First-principles data

Compound  Space group  Case  Theory  Remark  Computed electronic band gap [eV]
Nb2Hf2CN  P3m1, #156  -  HSE06  -  0.00
full-Heusler TiFe2Ge  Fm-3m  -  M06-SX  -  2.23
β-Al2TiO5  Cmcm  +1.2% biaxial strain in the (001) plane  HSE06  -  4.65
Cd4Se3Te  Cm  -  LDA  doubtful: the gap is so narrow that the bands may be crossed or inverted  0.09